| compound | symmetry | system | functional | remark | lattice thermal conductivity at 300 K (free paths limited by boundaries to 20 nm) [W/(m K)] | lattice thermal conductivity at 300 K (free paths limited by boundaries to 100 nm) [W/(m K)] | lattice thermal conductivity at 300 K (free paths limited by boundaries to 1000 nm) [W/(m K)] |
|---|---|---|---|---|---|---|---|
| β-trisilicon tetranitride | P6_3/m | As-for-N substitution (As_N), defect in charge state -2 on the 6h N site, As in off-site relaxation, free carriers not counted as phonon scatterers, 1×10²⁰ cm⁻³, directional average | PBEsol (partly with r2SCAN force constants) + T-matrix and Boltzmann transport | the same calculation in r2SCAN missed its lab check on dopants that give free carriers; the defect's scattering is probably a little low; may not be converged in the phonon mesh; this method makes the pure crystal's conductivity far too high | 13.7 | 22.1 | 33.5 |
| 3C-carborundum | - | Sn-for-C substitution (Sn_C), defect charge +3, spin moment 3 μ_B, concentration 1·10²⁰ cm⁻³, neglecting scattering by free electrons and holes | HSE06 (partly with r2SCAN force constants) + T-matrix and Boltzmann transport | the same calculation in r2SCAN missed its lab check on dopants that give free carriers; the defect's scattering is probably a little low; leaves out scattering by the defect's spin or reorientation; may not be converged in the phonon mesh; from a small supercell, whose images affect the defect strongly | 28.2 | 59.8 | 95.7 |